Computed values

HgZnSTe (space group R3m) | PET-OMat-S (machine-learned potential) (remark: without LO-TO splitting) | highest phonon wavenumber at q = 0 (without LO–TO splitting): 292 cm-1
Cs2Se (space group P63/mmc), under 0.5 GPa | DFT (PBE) | lowest Γ-point phonon frequency excluding acoustic modes (imaginary reported as negative): 20.27 cm-1